First-principles data

| Compound | Case | Functional | Remark | Γ→Z conduction valley energy at fraction 0.33 relative to the conduction band edge (undoped host) [eV] | Doping-induced change in the energy of the electron valley at 0.33 along the Γ→Z line above the conduction band edge [eV] |
|---|---|---|---|---|---|
| heavily Zn-doped Si3Ge (P-4m2) with 6.25% substitution on the Ge sublattice (7.5×10²⁰ cm⁻³) | non-SOC calculation, ordered alloy host at its undoped r2SCAN lattice constants, periodic neutral impurity array | HSE06 on r²SCAN geometries | not checked against measurements | 0.179 | -0.020 |
| heavily Sb-doped Si3Ge (P-4m2) with 1.04% substitution on the Si sublattice (3.8×10²⁰ cm⁻³) | long-range-ordered alloy, q = 0 dopant with periodic images, nearest neighbors 2 Si and 2 Ge, r2SCAN lattice of the undoped host, site point group mm2, no SOC | HSE06 on r²SCAN geometries | not checked against measurements; another form is close in energy, and other methods may prefer it | 0.180 | 0.002 |